| crystal | space group | observed | method | result |
|---|---|---|---|---|
| SnSe$_2$ | R$\bar{3}$m, no. 166 | SnSe2 (CdI2 type, P-3m1): band gap = 0.97 eV (single crystal, 300 K, indirect, forbidden transitions, optical absorption edge) | HISS+SOC | calculated electronic band gap 1.14 eV |
| Cs$_2$HgSiSe$_4$ | I$\bar{4}$2m, no. 121 | - | BLYP | calculated minimum direct band gap 1.729 eV |